| formula | space group | system | method | remark | specific surface energy [J m-2] | expt. |
|---|---|---|---|---|---|---|
| SnO2 | I-42d | (110) surface, 6.2 Å film | SevenNet-0 (machine-learned potential) | - | 0.3 | - |
| InAl<sub>2</sub>P<sub>3</sub> (11-20) surface | P3m1, trigonal | 4.0 Å thin film | GGA-PBEsol | - | 0.7 | - |
| wurtzite copper monochloride (10-10) surface | P6<sub>3</sub>mc, hexagonal | 9.9 Å thin film | r²SCAN | doubtful: the cells may differ in a second way, such as a distortion that only some of them made, so their differences needn't come from the stated change | 0.0 | - |
| CaCl2 | Fm-3m | (110) surface, 9.4 Å film | MACE-MPA-0 (machine-learned potential) | - | 0.2 | - |
| InGa<sub>2</sub>Al<sub>3</sub>As<sub>6</sub> (010) surface | Cm, monoclinic | 12.2 Å thin film | WC | doubtful: it includes the strain energy of another functional's geometry | 0.8 | - |
| Au | Fm-3m | (111) surface, 14.5 Å film | EAM (force field) | - | 0.8 | Au (fcc, Fm-3m): mean surface energy 1.4 J/m² (solid surface tension) |
| WC-type molybdenum mononitride (11-20) surface | - | 8.5 Å thin film | r²SCAN | doubtful: it includes the strain energy of another functional's geometry | 2.0 | - |
| cubic KSF (110) surface | - | 11.5 Å thin film | GGA-PBE | doubtful: it includes the strain energy of another functional's geometry | 0.3 | - |